Computed values

Within ωB97M-V//ωB97X-D3(BJ), gaseous In(allyl)3 (name: tris(allyl)indium) is found to have a In 5p share of the extra electron's orbital in the relaxed anion of 51 %, a C 2p share of the extra electron's orbital in the relaxed anion of 24 %, a In 5s share of the extra electron's orbital in the relaxed anion of 17 % and a root-mean-square radius of the extra electron's orbital in the relaxed anion of 2.5 Å.
gaseous InMe2Ph (name: dimethyl(phenyl)indium) was studied in ωB97M-V//ωB97X-D3(BJ), where its In 5p share of the extra electron's orbital in the relaxed anion equals 52 %, its In 5s share of the extra electron's orbital in the relaxed anion equals 19 %, its C 2p share of the extra electron's orbital in the relaxed anion equals 13 %, its H 1s share of the extra electron's orbital in the relaxed anion equals 5 %, its share of the extra electron's orbital in the relaxed anion that lies outside the free atoms' occupied shells equals 8 % and its root-mean-square radius of the extra electron's orbital in the relaxed anion equals 2.4 Å.
Within ωB97M-V//ωB97X-D3(BJ), gaseous InMe2(SiCl3) (name: dimethyl(trichlorosilyl)indium) is found to have a In 5p share of the extra electron's orbital in the relaxed anion of 50 %, a In 5s share of the extra electron's orbital in the relaxed anion of 19 %, a C 2p share of the extra electron's orbital in the relaxed anion of 8 %, a share of the extra electron's orbital in the relaxed anion that lies outside the free atoms' occupied shells of 8 % and a root-mean-square radius of the extra electron's orbital in the relaxed anion of 2.2 Å.
Within ωB97M-V//ωB97X-D3(BJ), gaseous InCl(NMe3) (name: chloro(trimethylamine)indium) is found to have a In 5p share of the extra electron's orbital in the relaxed anion of 94 % and a root-mean-square radius of the extra electron's orbital in the relaxed anion of 2.9 Å.
Within ωB97M-V//ωB97X-D3(BJ), gaseous InMe2(CH2Ph) (name: (benzyl)dimethylindium) is found to have a In 5p share of the extra electron's orbital in the relaxed anion of 52 %, a In 5s share of the extra electron's orbital in the relaxed anion of 18 %, a C 2p share of the extra electron's orbital in the relaxed anion of 16 %, a H 1s share of the extra electron's orbital in the relaxed anion of 4 %, a share of the extra electron's orbital in the relaxed anion that lies outside the free atoms' occupied shells of 6 % and a root-mean-square radius of the extra electron's orbital in the relaxed anion of 2.5 Å.
gaseous InH(OtBu) (name: (tert-butoxo)hydridoindium) was studied in ωB97M-V//ωB97X-D3(BJ), where its In 5p share of the extra electron's orbital in the relaxed anion equals 41 %, its In 5s share of the extra electron's orbital in the relaxed anion equals 30 %, its H 1s share of the extra electron's orbital in the relaxed anion equals 22 % and its root-mean-square radius of the extra electron's orbital in the relaxed anion equals 2.1 Å.